C on As's site next to Ga on As's site in zinc-blende GaAs (space group F-43m) (charge 0, spin 1/2, about Cs symmetry, nucleus: As with 4 Ga at 2.46 to 2.48 Å, 3.79 Å from the atom with the most spin, mean of 2 alike) was studied in r2SCAN on HSE06 geometries (remark: probably depends on the cell's size), where its arsenic-75 quadrupolar coupling constant CQ equals 28.2 MHz and its spin-up minus spin-down electron count in the atom's Voronoi cell equals 0.027 electrons.